Simulation summary

Formula, Method, Remark, ΔE_r (each adsorbed species calculated separately) [eV]
PH3(a) → PH2(a) + H(a) on the Ru(0001) facet, rev-vdW-DF2, not checked against measurements, -1.20